Calculated properties

wurtzite ZnO:Mg with 25% cation substitution and Mg columns running along the c axis, stress: 0, cell: Zn36Mg12O48, polarization switching: homogeneous, path: via layered hexagonal
functional: r2SCAN+rVV10
Psp (half the switching charge along c): 83.4 μC/cm²
mean anion shift relative to the cation sublattice: 1.219 Å
Z* of an anion averaged over its travel: -2.00 e